Computed values

Bi2Te2Se/GeH bilayer by r2SCAN+rVV10 => binding energy per unit area 8.76 meV/Å², interlayer spacing 2.82 angstrom, interfacial dipole 0.000359 eV
monoclinic LaTaO4(100) covered by orthorhombic CaTiO3(100), coincidence cell 3 by r2SCAN+rVV10 with HSE06 band edges => E_v(CaTiO3) - E_v(LaTaO4) -0.268 eV, E_c(CaTiO3) - E_c(LaTaO4) -1.34 eV
Ir2HfIn in I4/mmm by r2SCAN => mass density 16.70 g/cm³, energy relative to competing phases -12 meV/atom, cohesive energy (E_coh) 6.51 eV/atom, electronic density of states at the Fermi level N(E_F) 0.21 per eV per atom
cubic BaS(100) covered by trigonal GeO2(10-11) by r2SCAN+rVV10 with HSE06 band edges => E_v(GeO2) - E_v(BaS) -2.14 eV, E_c(GeO2) - E_c(BaS) 0.224 eV
film of β-PbF2(111) on β-YSF(0001) by r2SCAN+rVV10 => ideal work of separation 0.895 J m⁻², shortest interatomic distance across the interface 2.21 angstrom, interfacial dipole -0.685 eV
film of cubic Si(111) on SiO2(101) [I-42d] by r2SCAN+rVV10 => ideal work of separation 1.37 J m⁻², shortest interatomic distance across the interface 1.64 angstrom, interfacial dipole -0.510 eV
Ru2ZnAl in Fm-3m by r2SCAN => ΔH_f -0.28 eV/atom
Y6C2N in No. 12 by r2SCAN+rVV10 => modulus of rigidity 32 GPa, modulus of elasticity in tension 83 GPa
film of hexagonal Ho(10-10) on rock-salt LiF(100) by r2SCAN+rVV10 (remark: this method failed a lab check: work of separation) => ideal work of separation 0.540 J m⁻²
Fm-3m NaCl(100) on Fd-3m Ge(100) by r2SCAN+rVV10 with HSE06 band edges => E_v(NaCl) - E_v(Ge) -4.45 eV, E_c(NaCl) - E_c(Ge) 1.57 eV
F-43m ZnS(110) on P21/m HfSe3(001) by r2SCAN+rVV10 with HSE06 band edges => E_v(ZnS) - E_v(HfSe3) -0.410 eV, E_c(ZnS) - E_c(HfSe3) 2.17 eV
trigonal Te(10-10) covered by zinc-blende ZnTe(110), coincidence cell 2 by r2SCAN+rVV10 with HSE06 band edges => E_v(ZnTe) - E_v(Te) -0.732 eV, E_c(ZnTe) - E_c(Te) 0.890 eV